DFT results

crystal; space group; system; theory; remark; result
Zn4MgTe5; I-4m2, tetragonal; Al(Zn) defect (site 1 of 2), 1 in 12; r²SCAN; -; "unit-cell edge length a 4.391 angstrom; unit-cell edge length c 31.12 angstrom; average distance from the dopant site to its 4 nearest neighbors 2.717 angstrom; lattice volume change on a per-atom basis 1.488 %"
WV8; I4/mmm, tetragonal; (101)-oriented surface, 11.3 Å film; HSE06; -; density of states within about 0.2 eV of the Fermi energy 0.858 states/eV per atom
CaSc2Pd2; P4/mbm; (100) surface, 7.8 Å film; r2SCAN+SOC; -; density of states within about 0.2 eV of the Fermi energy 0.871 states/eV per atom
GaAgMg2Ba; I4mm, tetragonal; neutral Ga(Ag) defect, 25-atom cell, from the pure elements; WC; doubtful: it includes the strain energy of another functional's geometry; formation energy -0.58 eV
WAlO4; Pmmm; -; LDA; doubtful: it includes the strain energy of another functional's geometry; formation enthalpy -2.66 eV/atom
AuPd17Mg9Ca9Si18; R3m, rhombohedral; -; r²SCAN; -; density of states within about 0.4 eV of the Fermi energy 0.388 states/eV per atom
W3V2CN4; P3m1, trigonal; neutral v(C) defect, 40-atom cell, from the pure elements; r2SCAN+SOC; -; formation energy 2.56 eV
CuRuNb; I4mm, tetragonal; (110)-oriented surface, 4.6 Å film; r2SCAN+D3(BJ)-ATM; -; electron work function 4.66 eV
CoPdO2 delafossite; -; -; PBEsol+DMFT; -; "largest lasting magnetic moment of any d shell in the paramagnetic regime 0.093 μ_B; largest instantaneous d-shell magnetic moment 1.032 μ_B"
V5Nb; P-3m1, trigonal; -; PBEsol; -; mean atomic volume 13.7 Å3/atom
CaLi4P2; C2/m; -; PBEsol; -; mean atomic volume 16.4 Å3/atom
Ni2Co; -; (0001) thin film, about 12 Å thick ({111} on the underlying cubic axes), with Fe for the outermost Ni; PBEsol+SOC; -; "density of states within about 0.2 eV of the Fermi energy 1.459 states/eV per atom; max. atomic spin moment ms 2.345 μ_B; maximum absolute local orbital moment 0.079 μ_B"
ZnCu2Sc2; P4/mbm, tetragonal; (100)-oriented surface, 10.5 Å film; r²SCAN; -; electron work function 3.20 eV
VMoW2O8; Cmm2, orthorhombic; (010)-oriented surface, 6.8 Å film; PBEsol; -; E_surf 1.18 J/m2
BaSr2Mn2Si4O14; C2; neutral Si vacancy (site 1 of 2), 46-atom cell; HSE06; doubtful; "calculated largest energy gap near the Fermi level 2.390 eV; calculated E_LUMO − E_HOMO 2.390 eV; total magnetic moment per cell 12 μ_B; max. atomic spin moment ms 3.262 μ_B"
RuCrTa6; I4/mmm, tetragonal; -; HSE06; -; density of states within about 0.2 eV of the Fermi energy 0.497 states/eV per atom
Ge9Si2C; P3m1, trigonal; -; r²SCAN; -; density of states within about 0.4 eV of the Fermi energy 0.082 states/eV per atom
Ru5Nb3B2; P4/mbm, tetragonal; neutral V(Ru) defect (4-fold site), 40-atom cell; optB88-vdW; -; density of states within about 0.4 eV of the Fermi energy 0.351 states/eV per atom
GaRh5Mg2B2; P4/mbm, tetragonal; -; r2SCAN+SOC; -; density of states within about 0.4 eV of the Fermi energy 0.266 states/eV per atom
Al2MgSe2S2; C2, monoclinic; -; PBEsol; -; "longitudinal wave speed cL in a polycrystal 4.657 km/s; polycrystalline transverse sound velocity 2.492 km/s; Debye temperature (elastic) 291.1 K"
B8 aluminium phosphide; -; Te(P) defect, 1 in 18; HSE06; -; density of states within about 0.4 eV of the Fermi energy 0.049 states/eV per atom
L12-ordered CuAu3; -; Ni(Au) defect, 1 in 24; r²SCAN; -; density of states within about 0.4 eV of the Fermi energy 0.295 states/eV per atom
Pt4BaSi4; I4/m, tetragonal; (001)-oriented surface, 9.2 Å film; r2SCAN+SOC; -; calculated bandgap 0.00 eV
InAl2P3; Cc; (010) surface, 11.9 Å film; r2SCAN+D4; -; electron affinity (EA) 4.08 eV